{"formula": "bare TiN(100)", "case": "reaction MoCl5 → MoCl4* + Cl* at a full inhibitor layer of acetone (bound by acetone → C3H5O* + ½ H2; 3.4 per nm²), 1.78 nm² cell, gas at 10 Pa", "xc": "transition-state theory on r²SCAN+rVV10", "remark": "not checked against measurements; from a constrained structure, not a true saddle; with estimated vibrations", "log10 of the rate constant of the reverse reaction in s⁻¹ at 400 °C": 11.4, "log10 of the fraction of impinging molecules that react at 400 °C": 0.0}